Simulation summary

Calculations on a sheet of WReMoS6 with RPBE (remark: doubtful) yield a density of electronic states g(E) within roughly 0.4 eV on either side of the Fermi level of 0.462 states/eV per atom.
With GGA-PBE, we obtain for the (11-20) surface of RuCoAl4 (space group R-3m) (8.1 Å film) (remark: doubtful: it includes the strain energy of another functional's geometry) a surface energy per unit area of 1.47 J m-2.